First-principles data

α′-Ag3In (space group Pm-3m) | DFT (LDA) | density of states within about 0.2 eV of the Fermi energy: 0.288 states/eV per atom | Fermi-surface average of v$_F$: 12.71 10⁵ m/s
ScCu$_3$Se$_3$ (space group R-3), -1.5% biaxial strain in the (0001) plane | vdW-DF-cx | volume per atom: 18.1 Å³/atom
W$_2$GeSi$_3$ (space group Cm), +2% uniaxial strain along [001] | DFT (r2SCAN) | volume per atom: 14.0 Å³/atom
HgGeTe2, sheet | DFT (PBE) (remark: doubtful) | work function φ: 4.95 eV
Tl$_3$Al$_3$P$_3$SbAs$_2$ (space group P31m) | GLLB-SC | calculated lowest direct bandgap: 0.364 eV
Si$_4$GeSn$_3$ (space group Cmm2), +0.8% biaxial strain in the (001) plane | DFT (r2SCAN) | volume per atom: 25.7 Å³/atom
Mg2YPO2 (space group I4/mmm), on the lattice of Mg2ScPO2 | DFT (PBEsol) | average nearest-neighbour interatomic distance: 2.147 Å | average distance from the Y site to its 2 nearest neighbors: 2.221 Å
CdZnSiO$_4$ (space group Imma) | HSE06@PBE | calculated lowest direct bandgap: 2.760 eV
GaAlNSb (space group P3m1) | rVV10 | density of states within about 0.2 eV of the Fermi energy: 0.285 states/eV per atom
LaH2Cl (space group P6/mmm) | DFT (r2SCAN) (remark: doubtful) | hole conductivity effective mass (directional harmonic mean): 0.370 m_e
GeSi2N4 (space group Cc), +1% biaxial strain in the (010) plane | GFN1-xTB (tight binding) | energy difference ΔE with respect to the unstrained lattice: 2.249 meV atom⁻¹ | mean in-plane stress σ$_∥$ (positive = tensile): 3.331 GPa
Cu2Ag5In3 (space group Pm), -1.5% biaxial strain in the (001) plane | DFT (PBE) | cell length a: 6.551 Å | lattice parameter b: 3.085 Å | unit-cell parameter c: 9.545 Å | density: 8.859 g/cc | average nearest-neighbour interatomic distance: 2.761 Å | shortest Ag nearest-neighbour distance: 2.716 Å